{"formula": "OH⁻ attack in water that cleaves the Ge–O bond of Ge(OH)2F-OSiH3 (a molecular model of SiGe oxide)", "case": "3 extra explicit H2O, [etchant] = 1 M, associative pathway", "xc": "ωB97M-V/SMD//B3LYP-D4", "remark": "this method missed its lab check", "electronic part (gas phase) of the Gibbs activation barrier at 25 °C [kJ/mol]": 61.0, "implicit-solvent correction to the activation free energy at 25 °C [kJ/mol]": -1.5, "ΔZPE term of the free-energy barrier ΔG‡ at 25 °C [kJ/mol]": -6.9, "thermal enthalpy contribution to ΔG‡ at 25 °C [kJ/mol]": -0.4, "entropic barrier −TΔS‡ at 25 °C [kJ/mol]": 0.0}
{"formula": "the aqueous cleavage of the Sn-O bond of Sn(OH)3-OSn(OH)3 (a cluster model of SnO2) by F⁻", "case": "4 further explicit waters, etchant at 1 mol/L, a path on which the metal first binds the new group", "xc": "ωB97M-V/SMD//B3LYP-D4", "remark": "this method missed its lab check; the metal has fewer neighbors than in many solids, so may react far more easily than its film; the metal may hold too few waters; ωB97M-V's barriers on metals are below measured ones; forms with a further bridge, which can be much lower, were left out", "electronic part (gas phase) of the Gibbs activation barrier at 25 °C [kJ/mol]": 20.4, "implicit-solvent correction to the activation free energy at 25 °C [kJ/mol]": 30.7, "ΔZPE term of the free-energy barrier ΔG‡ at 25 °C [kJ/mol]": -2.3, "thermal enthalpy contribution to ΔG‡ at 25 °C [kJ/mol]": -0.3, "entropic barrier −TΔS‡ at 25 °C [kJ/mol]": 0.4}
{"formula": "aqueous cleavage of the Si-O bond of Si(CH3)2(OSi(CH3)3)-OSi(CH3)3 by OH⁻", "case": "3 extra explicit H2O, [etchant] = 1 M, associative pathway", "xc": "ωB97M-V/SMD//B3LYP-D4", "remark": "this method missed its lab check", "electronic part (gas phase) of the Gibbs activation barrier at 25 °C [kJ/mol]": -66.6, "implicit-solvent correction to the activation free energy at 25 °C [kJ/mol]": 69.9, "ΔZPE term of the free-energy barrier ΔG‡ at 25 °C [kJ/mol]": 21.6, "thermal enthalpy contribution to ΔG‡ at 25 °C [kJ/mol]": -5.3, "entropic barrier −TΔS‡ at 25 °C [kJ/mol]": 67.9}
{"formula": "H2SO4-mediated Si–O bond hydrolysis in SiF3–OSiH3 (SiO2 cluster model) in water", "case": "associative route in 1 M pre-associated etchant with 3 extra explicit solvent waters", "xc": "ωB97M-V/SMD//B3LYP-D4", "remark": "this method missed its lab check", "electronic part (gas phase) of the Gibbs activation barrier at 25 °C [kJ/mol]": 2.6, "implicit-solvent correction to the activation free energy at 25 °C [kJ/mol]": -13.3, "ΔZPE term of the free-energy barrier ΔG‡ at 25 °C [kJ/mol]": -0.5, "thermal enthalpy contribution to ΔG‡ at 25 °C [kJ/mol]": -2.5, "entropic barrier −TΔS‡ at 25 °C [kJ/mol]": 59.5}